DFT results

Calculations on LuNi₅ (P6/mmm) (-2.4% biaxial strain in the (11-20) plane) with WC yield a magnetic moment of 0.22 μB/atom.
With HSE06, we obtain for KCrAs₂O₇ (C2) a magnetic moment of 0.27 μB/atom.
With r²SCAN, we obtain for Cs3Cu2FeF9 (P4/mmm) a magnetic moment of 0.40 μB/atom.
Calculations on ScFeS₃ (Pm3̄m) with GGA-PBE (remark: doubtful) yield a magnetic moment of 0.51 μB/atom.
With HSE06, we obtain for rhombohedral BiFeO3 (R3c) (+1.6% uniaxial strain along [0001]) (remark: not the ground state) a magnetic moment of 1.00 μB/atom. Experiment gives BiFeO3 (perovskite) a saturation moment per atom of 0.01 μB (in a saturating field, 5 K, weak ferromagnetism of canted antiferromagnet, epitaxial film, SQUID magnetometry).
With PBE+U, we obtain for Na₃Mn₂Ag₂O₆ (P3̄1m) a magnetic moment of 0.00 μB/atom.
Calculations on FeCoPdRu (Pmmm) with GGA-PBEsol yield a magnetic moment of 0.99 μB/atom.
With GGA-PBE, we obtain for Sr₂Co₂O₅ (P4/mmm) (spins ferromagnetic) a magnetic moment of 0.59 μB/atom.
Calculations on Fe₆CoPt (P4/mmm) (-3% uniaxial strain along [110], other dimensions held) with revPBE yield a magnetic moment of 2.26 μB/atom.
With r²SCAN, we obtain for Mn₃NiN (P4̄m2) a magnetic moment of 0.00 μB/atom.
Calculations on Ca2LaRuO6 (R-3) with r²SCAN yield a magnetic moment of 0.30 μB/atom.
With GGA-PBE, we obtain for LaMn2SbBi (P3m1) a magnetic moment of 0.03 μB/atom.
Calculations on Lu₄Mn₃O₁₀ (I4/mmm) with r²SCAN yield a magnetic moment of 0.76 μB/atom.
With optB88-vdW, we obtain for Hf₂WTiO₈ (Cmm2) (-3.6% uniaxial strain along [001], other dimensions held) a magnetic moment of 0.14 μB/atom.
With GGA-PBEsol, we obtain for Mn₃Ni₂AgP₃ (Amm2) (+1.6% biaxial strain in the (001) plane) a magnetic moment of 0.75 μB/atom.
Calculations on CoRu (R-3m) (on the lattice of CoFe) with GGA-PBE yield a magnetic moment of 0.00 μB/atom.